Simulation summary

the aqueous oxidation of the Ge-Ge bond of GeH(GeH3)(OH)-GeH3 (a cluster model of germanium) by H2O2 with HCl, 3 further explicit waters, etchant at 1 mol/L, its parts already together, multistep oxidation / PBE0-D3(BJ)/SMD//B3LYP-D4 (remark: this method missed its lab check; ωB97M-V's barriers for Ge and SiGe are far above those from measured etch rates) / Gibbs energy barrier at 25 °C (largest rise from the reactants or any minimum reached first): 114.0 kJ/mol / log10 of the Eyring rate per bond in s⁻¹ (25 °C, 1 mol/L of preassociated etchant): -7.2
breaking of the Sn-O bond in a cluster model of SnO2, Sn(OH)3-OSn(OH)3, on reaction with H3PO4 in the aqueous phase, 2 additional explicit water molecules, 1 M etchant, pathway in which the metal first binds the incoming group / ωB97M-V/C-PCM//B3LYP-D4 (remark: this method missed its lab check; rough, as its top isn't a saddle; the metal has fewer neighbors than in many solids, so may react far more easily than its film; the metal may hold too few waters; ωB97M-V's barriers on metals are below measured ones; forms with a further bridge, which can be much lower, were left out) / Gibbs energy barrier at 25 °C (largest rise from the reactants or any minimum reached first): 58.7 kJ/mol / log10 of the Eyring rate per bond in s⁻¹ (25 °C, 1 mol/L of etchant): 2.5
cleavage of the Si–O bond in Si(CH3)(OH)2-OSiH3, a molecular model of low-k organosilicate glass, by aqueous H3PO4, with 4 extra explicit water molecules and 1 M etchant, via an associative route / ωB97M-V/C-PCM//B3LYP-D4 (remark: this method missed its lab check) / Gibbs energy barrier at 25 °C (largest rise from the reactants or any minimum reached first): 84.6 kJ/mol / log10 of the Eyring rate per bond in s⁻¹ (25 °C, 1 mol/L of etchant): -2.0
aqueous reaction in which the ClO⁻ anion oxidizes the germanium–silicon bond of the SiGe model cluster GeH3-SiH3, concerted oxidation with 3 additional explicit waters, etchant concentration 1 mol L⁻¹ / DLPNO-CCSD(T)/CBS//B3LYP-D4 plus ωB97M-V/SMD solvation (remark: this method missed its lab check; only the oxidant's O transfer was searched, and its Cl transfer may be much faster; ωB97M-V's barriers for Ge and SiGe are far above those from measured etch rates) / Gibbs energy barrier at 25 °C (largest rise from the reactants or any minimum reached first): 59.8 kJ/mol / log10 of the Eyring rate per bond in s⁻¹ (25 °C, 1 mol/L of etchant): 2.3
Si–N bond scission by water in the aqueous phase for silicon oxynitride modeled as the Si(OSiH3)(NH2)2-NHSiH3 cluster, microsolvated by 3 additional waters, in pure water, associative channel, not the lowest located / r2SCAN-D4/SMD//B3LYP-D4 (remark: this method missed its lab check; ωB97M-V's Si-N barriers are far below those from measured etch rates) / Gibbs energy barrier at 25 °C (largest rise from the reactants or any minimum reached first): 67.9 kJ/mol
OH⁻-induced splitting of the Si–N bond of the water-solvated silicon nitride cluster SiF3-NHSiF3, 3 additional explicit water molecules, 1 M etchant, associative pathway, not the lowest path found / r2SCAN-D4/SMD//B3LYP-D4 (remark: this method missed its lab check; ωB97M-V's Si-N barriers are far below those from measured etch rates) / Gibbs energy barrier at 25 °C (largest rise from the reactants or any minimum reached first): 71.5 kJ/mol
cleavage of the Ge–Si bond by aqueous NH2O⁻ in the GeH3-SiH3 cluster model of SiGe, direct reaction in 1 M etchant without forming an adduct, 3 extra explicit solvent waters / r2SCAN-D4/SMD//B3LYP-D4 (remark: this method missed its lab check; ωB97M-V's barriers for Ge and SiGe are far above those from measured etch rates) / Gibbs energy barrier at 25 °C (largest rise from the reactants or any minimum reached first): 116.9 kJ/mol / log10 of the Eyring rate per bond in s⁻¹ (25 °C, 1 mol/L of etchant): -7.7
Zn–O scission by H2PO4⁻(aq) in a cluster model of In, Ga, Zn or Sn oxide such as IGZO or ITO (Zn(OH)(H2O)2–OZn(OH)(H2O)2), 3 additional explicit water molecules, 1 M etchant, pathway in which the metal first binds the incoming group / LC-ωPBE-D3(BJ)/SMD//B3LYP-D4 (remark: this method missed its lab check; the metal has fewer neighbors than in many solids, so may react far more easily than its film; the metal may hold too few waters; ωB97M-V's barriers on metals are below measured ones; forms with a further bridge, which can be much lower, were left out) / Gibbs energy barrier at 25 °C (largest rise from the reactants or any minimum reached first): 19.3 kJ/mol / log10 of the Eyring rate per bond in s⁻¹ (25 °C, 1 mol/L of etchant): 9.4
the aqueous oxidation of the Si-Ge bond of SiH(GeH3)2-GeH3 (a cluster model of SiGe) by peracetic acid with HF, 3 further explicit waters, etchant at 1 mol/L, its parts already together, one-step oxidation / ωB97M-V/SMD//B3LYP-D4 (remark: this method missed its lab check; ωB97M-V's barriers for Ge and SiGe are far above those from measured etch rates) / Gibbs energy barrier at 25 °C (largest rise from the reactants or any minimum reached first): 121.5 kJ/mol / log10 of the Eyring rate per bond in s⁻¹ (25 °C, 1 mol/L of preassociated etchant): -8.5
the aqueous cleavage of the Ge-O bond of Ge(OH)-OGeOH (a cluster model of GeO) by H3PO4, 3 further explicit waters, etchant at 1 mol/L, associative path / ωB97M-V/C-PCM//B3LYP-D4 (remark: this method missed its lab check; counts from a minimum that may not be reached; rough, as its top isn't a saddle) / Gibbs energy barrier at 25 °C (largest rise from the reactants or any minimum reached first, even off the path): 27.5 kJ/mol / log10 of the Eyring rate per bond in s⁻¹ (25 °C, 1 mol/L of etchant): 8.0
the aqueous cleavage of the Si-N bond of Si(NH2)(OH)2-NH2 (a cluster model of silicon nitride) by HO2⁻ (keeping its O-O bond), 3 further explicit waters, etchant at 1 mol/L, a second alternative to the lowest path found, associative path / LC-ωPBE-D3(BJ)/SMD//B3LYP-D4 (remark: this method missed its lab check; ωB97M-V's Si-N barriers are far below those from measured etch rates) / Gibbs energy barrier at 25 °C (largest rise from the reactants or any minimum reached first): 49.9 kJ/mol
hydrolysis of SiH2(OH)–GeH3 (a cluster mimicking SiGe) at the Si–Ge bond promoted by H3PO4(aq), direct reaction in 1 M etchant without forming an adduct, 3 extra explicit solvent waters / PBE0-D3(BJ)/SMD//B3LYP-D4 (remark: this method missed its lab check; ωB97M-V's barriers for Ge and SiGe are far above those from measured etch rates) / Gibbs energy barrier at 25 °C (largest rise from the reactants or any minimum reached first): 97.0 kJ/mol / log10 of the Eyring rate per bond in s⁻¹ (25 °C, 1 mol/L of etchant): -4.2
neutral Si–N bond hydrolysis in SiF3–N(CH3)SiH3 (SiCN cluster model) in water, microsolvated by 3 additional waters, in pure water, associative channel, not the lowest located / ωB97M-V/C-PCM//B3LYP-D4 (remark: this method missed its lab check; rough, as a constrained structure stands in for a saddle; the vibrations don't confirm a saddle; a structure keeps a stray imaginary mode; ωB97M-V's Si-N barriers are far below those from measured etch rates) / Gibbs energy barrier at 25 °C (largest rise from the reactants or any minimum reached first): 58.7 kJ/mol
breaking of the Hf-O bond in a cluster model of HfO2, Hf(OH)3-OHf(OH)3, on reaction with HF in the aqueous phase, 2 additional explicit water molecules, 1 M etchant, pathway in which the metal first binds the incoming group / r2SCAN-D4/SMD//B3LYP-D4 (remark: this method missed its lab check; the metal has fewer neighbors than in many solids, so may react far more easily than its film; the metal may hold too few waters; ωB97M-V's barriers on metals are below measured ones; forms with a further bridge, which can be much lower, were left out) / Gibbs energy barrier at 25 °C (largest rise from the reactants or any minimum reached first): 47.0 kJ/mol / log10 of the Eyring rate per bond in s⁻¹ (25 °C, 1 mol/L of etchant): 4.6
the aqueous cleavage of the Y-O bond of Y(OH)2(H2O)-OY(OH)2(H2O) (a cluster model of Y2O3) by water, 3 further explicit waters, in pure water, hydrolysis / r2SCAN-D4/SMD//B3LYP-D4 (remark: this method missed its lab check; the metal has fewer neighbors than in many solids, so may react far more easily than its film; the metal may hold too few waters; ωB97M-V's barriers on metals are below measured ones; forms with a further bridge, which can be much lower, were left out) / Gibbs energy barrier at 25 °C (largest rise from the reactants or any minimum reached first): 30.2 kJ/mol / log10 of the Eyring rate per bond in s⁻¹ (25 °C, in pure water): 7.5
Si–Si bond rupture in aqueous medium with OH⁻ as the etching species (silicon represented by the cluster Si(OH)3–SiF3), 3 additional explicit water molecules, 1 M etchant, associative pathway, not the lowest path found / LC-ωPBE-D3(BJ)/SMD//B3LYP-D4 (remark: this method missed its lab check) / Gibbs energy barrier at 25 °C (largest rise from the reactants or any minimum reached first): 62.2 kJ/mol
the aqueous cleavage of the Si-Br bond of Si(SiH3)3-Br (a cluster model of silicon after a halogen's etch) by OH⁻, 3 further explicit waters, etchant at 1 mol/L, direct path with no adduct / DLPNO-CCSD(T)/CBS//B3LYP-D4 plus ωB97M-V/SMD solvation (remark: this method missed its lab check; rough, as its top isn't a saddle) / Gibbs energy barrier at 25 °C (largest rise from the reactants or any minimum reached first): 35.5 kJ/mol / log10 of the Eyring rate per bond in s⁻¹ (25 °C, 1 mol/L of etchant): 6.6
oxidation by aqueous H2O2 of the Si–Si bond in silicon modeled as a SiH2(SiH3)–SiH3 cluster, 4 more waters included explicitly, 1 mol dm⁻³ etchant, oxidation proceeds stepwise / ωB97M-V/SMD//B3LYP-D4 (remark: this method missed its lab check) / Gibbs energy barrier at 25 °C (largest rise from the reactants or any minimum reached first): 118.6 kJ/mol / log10 of the Eyring rate per bond in s⁻¹ (25 °C, 1 mol/L of etchant): -8.0 / log10 of the second-order Eyring rate constant per bond in L mol⁻¹ s⁻¹ (25 °C, dilute limit): -8.0
aqueous Si(GeH3)3-OH + HF + H3O⁺ reaction (Si–O cleavage, SiGe cluster model), 3 additional explicit water molecules, 1 M preassociated etchant, associative pathway / PBE0-D3(BJ)/SMD//B3LYP-D4 (remark: this method missed its lab check; rough, as its top isn't a saddle) / Gibbs energy barrier at 25 °C (largest rise from the reactants or any minimum reached first): 51.2 kJ/mol / log10 of the Eyring rate per bond in s⁻¹ (25 °C, 1 mol/L of preassociated etchant): 3.8
the aqueous oxidation of the Ge-Ge bond of GeH-Ge at a corner of a ten-atom cage cut from germanium and capped with H, as on a (111) face (a cluster model of germanium) by H2O2, 3 further explicit waters, etchant at 1 mol/L, one-step oxidation / PBE0-D3(BJ)/SMD//B3LYP-D4 (remark: this method missed its lab check; B3LYP-D4 and ωB97M-V disagree, so the saddle may be misplaced; ωB97M-V's barriers for Ge and SiGe are far above those from measured etch rates) / Gibbs energy barrier at 25 °C (largest rise from the reactants or any minimum reached first): 149.3 kJ/mol / log10 of the Eyring rate per bond in s⁻¹ (25 °C, 1 mol/L of etchant): -13.4
oxidative attack of H2O2 together with HCl on the Si–Si bond of the silicon model cluster SiH2(OH)-SiH3 in water, extra explicit H2O: 3, etchant: 1 M and preassociated, oxidation: multistep / ωB97M-V/C-PCM//B3LYP-D4 (remark: this method missed its lab check) / Gibbs energy barrier at 25 °C (largest rise from the reactants or any minimum reached first): 91.2 kJ/mol / log10 of the Eyring rate per bond in s⁻¹ (25 °C, 1 mol/L of preassociated etchant): -3.2
the aqueous cleavage of the Si-F bond of Si(SiH3)3-F (a cluster model of silicon after a halogen's etch) by acid hydrolysis with H3O⁺, 6 further explicit waters, etchant at 1 mol/L, an alternative to the lowest path found, associative path / PBE0-D3(BJ)/SMD//B3LYP-D4 (remark: this method missed its lab check; rough, as a constrained structure stands in for a saddle; probably too high, as the hydronium must stay beside the bond) / Gibbs energy barrier at 25 °C (largest rise from the reactants or any minimum reached first): 70.8 kJ/mol
aqueous reaction of HF with Si(NH2)3–NH2 (a molecular model of silicon nitride) to cleave the Si–N linkage, no extra explicit waters, [etchant] = 1 mol/L, alternative (non-lowest) associative route / LC-ωPBE-D3(BJ)/SMD//B3LYP-D4 (remark: this method missed its lab check; ωB97M-V's Si-N barriers are far below those from measured etch rates) / Gibbs energy barrier at 25 °C (largest rise from the reactants or any minimum reached first): 37.2 kJ/mol
breaking of the Hf-O bond in a cluster model of HfO2, Hf(OH)3-OHf(OH)3, on reaction with H3PO4 in the aqueous phase, 1 further explicit water, etchant at 1 mol/L, an alternative to the lowest path found, a path on which the metal first binds the new group / PBE0-D3(BJ)/SMD//B3LYP-D4 (remark: this method missed its lab check; the metal has fewer neighbors than in many solids, so may react far more easily than its film; the metal may hold too few waters; ωB97M-V's barriers on metals are below measured ones; forms with a further bridge, which can be much lower, were left out) / Gibbs energy barrier at 25 °C (largest rise from the reactants or any minimum reached first): 51.8 kJ/mol